Calculated properties

Formula; Symmetry; System; Functional; Result
Hf4NiGe4; C2/m, no. 12; (20-1) surface plane, spin-unpolarized; DFT-r2SCAN; workfunction 4.31 eV
Ti6SiN4; Cmcm, no. 63; -; DFT-r2SCAN; "degree of elongation of the equilibrium particle shape 1.31; ECS flatness 1.051; percentage area of the main crystallographic form in the equilibrium habit 56 %; Wulff-shape surface energy Σγ_hkl A_hkl/ΣA_hkl 1.78 J m-2; formation energy of a 5 nm nanoparticle -1.446 eV per atom; sphericity of the Wulff shape 0.86"
Ca3Ga2Sn2; Immm, no. 71; -; DFT-r2SCAN; "volumetric mass density 4.32 g/cm³; formation energy with respect to competing phases 10 meV atom⁻¹; energy of cohesion 3.31 eV per atom; DOS at EF 0.25 per eV per atom"
Pd2SnBi; Pmmn, no. 59; -; DFT-r2SCAN; net magnetic moment μ 0.00 μB/atom